DFT results

cubic Mg-Sc-Ga compound MgScGa in F-43m, cubic, (110) slab, film thickness 9.0 Å by PBEsol => electron affinity χ 3.83 eV
orthorhombic Ba3Ge2Si2 in Immm, orthorhombic, neutral native Ge interstitial, 35 atoms per supercell by r2SCAN+SOC => density of states within about 0.4 eV of the Fermi energy 0.416 states/eV per atom
Ti-Pt compound Ti2Pt, (100)-oriented film, approximately 8 Å thick by HISS => calculated E_gap 0.00 eV
cubic ordered Mg0.5Zn0.5La in Fm-3m, cubic by r2SCAN => density of states within about 0.4 eV of the Fermi energy 0.925 states/eV per atom
hexagonal Mo-Ru compound MoRu2 in P6_3/mmc, hexagonal, (0001) slab, film thickness 6.5 Å by HSE06 => density of states within about 0.2 eV of the Fermi energy 0.882 states/eV per atom
tetragonal ordered Ta0.5Nb0.5SiP in P4mm, tetragonal, neutral P vacancy (next to 1 Nb, 4 P and 4 Ta), 24 atoms per supercell by mTASK => density of states within about 0.4 eV of the Fermi energy 0.210 states/eV per atom
tetragonal Ca-Zn-In compound Ca2Zn7In in P-4m2, tetragonal, substitutional Ni impurity at the Zn site (site 3 of 5), dopant: Ni, 14.3% by r2SCAN+SOC => density of states within about 0.4 eV of the Fermi energy 0.489 states/eV per atom
tetragonal ordered ZnSn0.5Si0.5As2 in I-4, tetragonal, substitutional Cu impurity at the Zn site (site 1 of 2), 1/8 substitution by LDA (remark: doubtful: it includes the strain energy of another functional's geometry) => substitutional energy 0.86 eV